r2SCAN+DMFT at 600 K with a fixed double counting run on Li₆Fe₅CoAs₆ (space group C222), double counting: fixed, bands: r2scan, kelvin: 600 finished: magnetic ions' share of the states at the poorer edge of the gap by DMFT, taken as 0 if there is no gap or a wide band sets it = 0.00 %